Calculated properties

According to a mean-field microkinetic model on r²SCAN+rVV10//rev-vdW-DF2 (worse than guessing on published processes), the thermal ALD cycle W(CO)6 / purge / HCOOH / purge for W on W(110) (doses: 10 Pa for 2 s then 100 Pa for 10 s, with 5 s purges) (remark: this model missed its lab check; the model has no sink for the precursor's carbon, so any that stays limits growth; saturation is unsure, as dense layers rebuild the surface; no growth of W, with solid W17O47 favoured; that may be false, as this functional puts deposition too far uphill) has a net areal density of W atoms added per cycle at 100 °C of 0.00 atoms/nm² and a net areal density of W atoms added per cycle at 200 °C of 0.0082 atoms/nm².